| compound | system | method | remark | result |
|---|---|---|---|---|
| amorphous HfO2 with 6.7 F per nm² | reaction [C4H9S]* + MoO2Cl2 → Cl* + [C4H9S]MoO2Cl at a full inhibitor layer of butanethiol (bound by BuSH + F* → C4H9S* + HF; 4.2 per nm²), 1.19 nm² cell, gas at 10 Pa | transition-state theory on optB88-vdW//r²SCAN+rVV10 | not checked against measurements; an unconfirmed saddle; one patch of a glass that a learned potential made; the slab has a lower form; with estimated vibrations | Arrhenius activation energy of the reaction from the adsorbed state at 400 °C 0.40 eV; common logarithm of the forward reaction rate coefficient (per second, from the adsorbed state) at 400 °C 10.2; log10 of the reverse rate constant in s⁻¹ at 400 °C 11.3; log10 of the reaction probability at 400 °C -2.3 |
| bare TiN(100) | reaction RuO4 → RuO3* + O* at a full inhibitor layer of benzaldehyde (bound by benzaldehyde → benzaldehyde*; 2.2 per nm²), less one molecule per cell,, 1.78 nm² cell, gas at 10 Pa | transition-state theory on r²SCAN+rVV10 | not checked against measurements; from a constrained structure, not a true saddle; its electronic state is in doubt; other bonds change too; with estimated vibrations | log10 of net reaction events per site per second at 150 °C, disregarding competing reactions 4.3; log10 of net reaction events per site per second at 250 °C, disregarding competing reactions 4.3; log10 of net reaction events per site per second at 350 °C, disregarding competing reactions 4.2 |